DFT results

Task: estimate the r²SCAN result for Zr$_{2}$Te in Cmcm, no. 63.
Answer: DOS within ~0.2 eV of E$_{F}$ 0.578 states/eV per atom